* lone Mo adatom on the Ti-alloyed Cu(111) surface, with Ti in 25% of top-layer sites: r2SCAN+rVV10 (remark: the added element's arrangement is assumed) energy change on swapping places with a surface atom -0.678 eV
* a single Ru adatom on Mo(110) with Co in a quarter of its top layer: PBEsol (remark: the added element's arrangement is assumed) energy change on swapping places with a surface atom 0.464 eV
* lone W adatom on the Sn-alloyed Ta(110) surface, with Sn in 25% of top-layer sites: r2SCAN+rVV10 (remark: the added element's arrangement is assumed) energy change on swapping places with a surface atom -2.168 eV
* single Ru adatom on one layer of pseudomorphic Au on W(110): r2SCAN+rVV10 (remark: the added element's arrangement is assumed) energy change on swapping places with a surface atom -2.635 eV